First-principles data

1. amorphous InGaZnO4, O atom (neighbours Ga at 1.92 Å (which has 4 O), Ga at 2.12 Å (5 O), In at 2.16 Å (5 O), In at 2.22 Å (5 O); 3.6 Å from the defect) at interstitial H (charge -1; as H on metal; nearest metals Zn at 1.7 Å, In at 1.9 Å, Zn at 2.6 Å, Zn at 3.4 Å and Ga at 3.4 Å): LAK ΔSCF on r2SCAN geometries (remark: not checked against measurements; a learned potential made the glass; usually not the lowest form at this charge; without the cell's charged background, about 0.2 eV higher per unit of positive charge) core-electron binding energy shift ΔCEBE of O 1s from the O mean in the defect-free film 0.75 eV